At the r²SCAN+rVV10 level, the reaction H2O(g) → O(surface) + H2(g) on initially clean Ag(100) after adsorption of 0.8 O atoms per nm² (cell area 1.33 nm²) (remark: this method missed its lab check) shows an average ΔE of reaction over the coverage range from zero to the present coverage of 1.47 eV. According to RPBE//rev-vdW-DF2, the reaction CH3C(CH3)NCHCH2* → CH3C(CH3)NCHCH* + H* on Al-terminated Ni2Al3(10-11) has an ETS − EIS, with the adsorbed reactant as initial state of 1.36 eV and a transition-state level on the energy profile, with the gas-phase reactant as zero of -0.29 eV. At the r2SCAN level, an unsupported nanowire of diameter 0.46 nm with its axis along [0001], made of trigonal ditantalum nitride (Ta2N) (space group P-3m1) (6 atoms/cell, cell formula Ta4N2, 300 K, I ∥ wire axis) (remark: not checked against measurements; magnetic here, unlike the bulk, perhaps spuriously; another spin state competes) shows a ballistic conductance of 1.52 G₀, a ballistic conductance per unit cross-sectional area of 0.720 ×10¹⁵ S/m², a ballistic conductance per unit area relative to bulk of 0.779, an electrical conductivity normalized to the bulk value for the same constant relaxation time of 0.529 and a ratio of majority-spin to total ballistic conductance of 67 %. At the HSE06 ΔSCF on r²SCAN geometries level, a Zn atom (neighbours O at 1.93, 1.98 and 2.00 Å; H at 1.62 Å; nearest metal Zn at 2.72 Å; 1.62 Å from the defect) at an O vacancy holding one H (charge -1; as H on metal; the missing O was bonded to 1 Ga and 3 Zn; nearest metals Zn at 1.9 Å, Zn at 2.0 Å, Ga at 2.1 Å, Zn at 2.7 Å and Ga at 2.8 Å) in amorphous mixed oxide of indium, gallium and zinc in the atomic proportions 1:3:6 (remark: not checked against measurements; a learned potential made the glass; metals trap two of the electrons, and in HSE06 such forms are almost never as stable as charge +1; without the cell's charged background, about 0.2 eV higher per unit of positive charge) shows a Zn 2p chemical shift in binding energy, referenced to the average of all Zn sites in the defect-free film of 0.11 eV. According to B3LYP-D4/C-PCM, the second intermediate in the aqueous cleavage of the Si-Si bond of SiH2(OH)-SiH(SiH3)2 (a cluster model of silicon) by HF2⁻ (3 further explicit waters, etchant at 1 mol/L, associative path; at this point: with the bond broken and a new group on the center) has a Si-Si bond distance (bond to the leaving group) of 5.005 Å and an entering group–reaction centre–leaving group bond angle of 56 degrees. At the HSE06 level, an O atom (bonded to 2 Si at 1.60 to 1.61 Å with an angle of 130°; 5.0 Å from the defect's centre; 1.5 Å into the amorphous SiO2 from the interface) at an O vacancy (charge 0; 5.1 Å into the amorphous SiO2 from the interface) in a stack of SiO2 on Si3N4 (remark: one small model of the interface) shows an IAO atomic charge of oxygen in the electronic ground state of -0.91 e. According to r²SCAN+rVV10//rev-vdW-DF2, chd adsorbed on Mo(110) precovered with 1.7 PhEt per nm² (1.75 nm² cell, PhEt: ethylbenzene, chd: 1,3-cyclohexadiene) (remark: the same calculation in rev-vdW-DF2 missed its lab check on clean surfaces; the search may have missed a lower arrangement of the layer) has an adsorption energy E_ads (negative = bound) of -2.53 eV. At the r²SCAN+rVV10 on r²SCAN geometries level, one impact of a neutral 50 eV Ar atom on CH3-terminated Si(111) (normal incidence, aimed 0.1 Å from the highest Si atom, on a line passing 0.96 Å from H 2.3 Å above the top and 0.99 Å from H 2.3 Å above the top, slab at 0 K, at the moment of greatest force on the projectile) (remark: not checked against measurements; one trajectory, not a mean) shows a potential energy V (zero for the slab at rest with the projectile far away) of 12.77 eV. At the r²SCAN+rVV10 level, a gain peak (mostly the C-H stretch of CH3 bonded to N) in the infrared difference spectrum (after less before, reacting groups only, field normal to the surface, 20 cm-1 line width) of the step Ti(NMe2)4 → Ti(NMe2)3* + NMe2* on Ir(111) (clean) (simulation cell of 1.0 nm²) (remark: such values missed their lab check in r2SCAN+rVV10; the product may have lower forms) shows a harm. freq. of 2994 1/cm. According to optB88-vdW//rev-vdW-DF2, the reaction I2* → 2 I* on Ru/Si-terminated CsCl-type RuSi(110) (remark: the same calculation in rev-vdW-DF2 missed its lab check; no saddle, as the path falls straight to the products; a reactant or product has no intact minimum) has an E_max(proposed path) − E(gas-phase reactant) of -1.22 eV. At the PBEsol level, Mg at the Σ5 (210)[001] symmetric tilt grain boundary in fcc Al (one solute atom per 0.89 nm²) (remark: only its sign in r2SCAN was checked against measurements) shows a Rice-Wang change in work of separation per solute atom, solute left in its as-cleaved position (negative if embrittling) of -0.04 eV. According to r2SCAN, Be replacing In neighboring a P monovacancy in ZB indium phosphide (charge +2, C3v symmetry, further mode above the host's phonon bands: the highest of 2 calculated, largest on a P with 4 In as neighbours) (remark: the defect has a further local mode, which wasn't calculated; further local modes may be missing) has a harm. freq. of 356 1/cm. At the r²SCAN+rVV10 level, the reaction Sr-O + H2 → Sr-H + H-O of one molecule with one Sr-O bond in a-SrTiO3 (at a representative 2.48 Å Sr–O bond, with the attacked Sr coordinated by 6 O, and the leaving O by 1 Ti and 3 Sr at 99°, 110° and 149° to that bond) (remark: a learned potential made the glass; other bonds change too; reducing the cations instead may be far more favourable; the attacked bond doesn't fully break) shows a ΔE_ZPE at the TS (vs. free gas + empty glass) of 0.18 eV and a ΔE_ZPE for the reaction (starting from the free gas and the empty glass) of 0.24 eV. According to DD-r²SCAN, Ge replacing Si neighboring Hf replacing Si in beta-silicon nitride (space group P63/m) (μ_tot(q = 0) = 0 μB, μ_tot(q = -1) = 1 μB) (remark: one charge is never the lowest (negative U); the pair isn't bound at some charges; such barriers missed their lab check, and real ones can be far lower) has a classical electron-capture energy barrier from the crossing of the configuration-coordinate curves, initial charge 0 of 0.26 eV and a Marcus activation energy for electron capture by the defect in charge state 0 of 0.10 eV. At the DD-r²SCAN level, a substitutional Be dopant neighboring the H interstitial in cubic carbon (C) (space group Fd-3m) (μ_tot(q = 0) = 1 μB, μ_tot(q = -1) = 0 μB) shows an acceptor ionization energy (0/−1) of 0.92 eV and a (0/−1) thermodynamic transition level below the conduction band edge of 4.67 eV. According to LAK on r²SCAN geometries, an O atom (bonded to 1 Ga and 2 Zn; 3.46 Å from the defect) at interstitial H (charge -1; as H on metal; nearest metals Ga at 1.5 Å, Zn at 2.8 Å, Zn at 2.9 Å, Ga at 3.1 Å and Ga at 3.2 Å) in a-GaZnO (Ga:Zn = 1:1) (remark: such values missed their lab check; a learned potential made the glass; usually not the lowest form at this charge) has a ¹⁷O quadrupole coupling C_Q (eQV_zz/h) of 5.18 MHz. At the r²SCAN on HSE06 geometries level, Si replacing Hf neighboring the Cu interstitial in baddeleyite-type hafnia (charge +2, spin 1/2, about C1 symmetry, nucleus: O with 1 Si at 1.84 Å, 1 Cu at 1.91 Å and 2 Hf at 2.40 to 2.42 Å, 1.91 Å from the atom with the most spin) (remark: in a test radical the isotropic part was over 25% off the all-electron value) shows a ¹⁷O hyperfine coupling (Axx + Ayy + Azz)/3 of -35.4 MHz and a ¹⁷O anisotropic hfi parameter (A∥ − a)/2 of -20.8 MHz. At the optB88-vdW//rev-vdW-DF2 level, the reaction Ru(PhEt)(chd)* → Ru(PhEt)* + chd* on Ru(10-15) precovered with 5.9 O per nm² (1.69 nm² cell, PhEt: ethylbenzene, chd: 1,3-cyclohexadiene) (remark: the same calculation in rev-vdW-DF2 missed its lab check on clean surfaces' barriers; a bond is so stretched that an adsorbate may be little more than its pieces; the layer rearranges into a higher form than its reference, and a lower one may exist; the barrier may be far too high, as the path may not begin at the reactant's lowest pose; the search may have missed a lower arrangement of the layer; only an estimate, as no saddle converged) shows an ETS − EIS, with the adsorbed reactant as initial state of 0.56 eV. According to PBEsol on HSE06 geometries, an N vacancy (charge 0; spin moment 1 μB; 5.1 Å into the amorphous Si3N4 from the interface at the Ga face (0001) of GaN; nearest its centre are Si at 1.4 Å, Si at 2.0 Å and N at 2.7 Å) in a stack of Si3N4/GaN (polar faces) (remark: atoms' shifts narrowly missed their lab check; one small model of the interface; includes a wider rearrangement of the stack; atoms move off their sites; a lower structure may be missing) has an initial-state Si 2p BE with the defect minus that without it, for one atom 1.4 Å from the defect center of -0.91 eV, an initial-state Si 2p BE with the defect minus that without it, for one atom 2.0 Å from the defect center of -1.17 eV, an initial-state N 1s BE with the defect minus that without it, for one atom 2.7 Å from the defect center of -0.44 eV, a defect-induced initial-state N 1s binding-energy shift for one atom 2.8 Å from the defect center (lower-valued of 2 site types at that distance) of -1.51 eV, a defect-induced initial-state N 1s binding-energy shift for one atom 2.8 Å from the defect center (higher-valued of 2 site types at that distance) of -0.12 eV and an initial-state N 1s BE with the defect minus that without it, for one atom 2.9 Å from the defect center of -0.15 eV. According to HSE06 on r²SCAN geometries, a Zn atom (bonded to 4 O; to 5 O without the defect; 3.03 Å from the defect) at interstitial H (charge +1; as a hydroxyl; nearest metals Zn at 2.2 Å, Zn at 2.4 Å, Zn at 2.5 Å, Zn at 2.6 Å and Zn at 3.0 Å) in a-InZnO (In:Zn = 1:5) (remark: such values missed their lab check; a learned potential made the glass; includes a lasting rearrangement of the glass) has a ⁶⁷Zn NMR quadrupolar coupling parameter C_Q of 22.3 MHz. At the PBEsol on HSE06 geometries level, Hf replacing Al neighboring Ti replacing Al in wurtzite aluminum nitride (charge -1, spin 3/2, about C1 symmetry, nucleus: Hf with 4 N at 2.02 to 2.15 Å, part of the defect, 2.75 Å from the atom with the most spin) (remark: hardly checked against measurements for such a metal; the ground state is unsure; the orbital term is left out, and may be large; the isotropic part lacks core polarization) shows an isotropic component of the ¹⁷⁷Hf hyperfine tensor of 45.7 MHz and an axial part (A∥ − A_iso)/2 of the ¹⁷⁷Hf hyperfine tensor of 8.92 MHz. At the r²SCAN+rVV10 level, a shorted capacitor of tetragonal (P4mm) PbTiO3 (001) between Ru-ended RuAl(001) electrodes (16 cation planes thick, ending in TiO2 below and PbO above, CsCl-type RuAl strained to fit the film, abrupt single-domain model, polarized toward the top interface) (remark: the same calculation in HSE06 missed its lab check; the electrode is strained by up to 8.0%) shows an n-type SBH (polarization away from the interface) of 0.79 eV, an electron barrier Φe at the interface with positive bound polarization charge of 0.52 eV, a p-type SBH (polarization away from the interface) of 1.25 eV and a hole barrier Φh at the interface with positive bound polarization charge of 1.52 eV. At the PBEsol ΔSCF on r²SCAN+rVV10 geometries level, a C atom (in C4H13N2Si; bonded to 3 H and N; C-N 1.45 Å; one of 2 alike) of the adsorbed product of the step O-H* + SiH(NMe2)3 → O-SiH(NMe2)2* + HNMe2 on chlorinated α-Al2O3(0001) slab with a terminal Cl density of 5.1 nm⁻² and a bridging OH density of 5.1 nm⁻² (adsorbate coverage of 0.73 per nm²) (remark: not checked against measurements; the product may have lower forms) shows a ΔBE(C 1s) vs. C bonded to 3 H and N in SiH(NMe2)3(g) of 0.83 eV. According to r²SCAN+rVV10 with HSE06 band edges, Si on Sb's site in stibnite Sb2S3 (space group Pnma) (on the 4c site with 5 S neighbours at a mean 2.70 Å) (remark: this method missed its lab check on levels) has a no-phonon line energy for hole trapping by the defect in charge state -1 of 1.19 eV, a reorganization energy for hole capture by the q = -1 defect of 0.63 eV, a mean phonon energy Eph for capture of a hole by the -1 charge state of 29 meV, a Huang–Rhys factor (lower bound) for hole capture in the -1 charge state of 22.0, a classical energy barrier for hole capture by multiphonon emission at charge -1 of 0.12 eV and a photoluminescence linewidth at 300 K for recombination of a valence-band hole with the defect in charge state -1 of 0.45 eV.